Calculated properties

CoPdAs6 (space group No. 12), (110) slab, 8.9 Å slab / DFT (r2SCAN) / work function φ: 4.85 eV